{"formula": "complex of one oxygen vacancy and 2 hydrogen atoms near the m-HfO₂(001)/a-SiO₂ interface", "case": "0.7 Å into the monoclinic HfO2 from interface 1", "xc": "HSE06 hybrid DFT", "remark": "one site in one model; this method missed its lab check", "177Hf isotropic hyperfine interaction at the main spin-bearing atom, charge state -1 [MHz]": 23.3}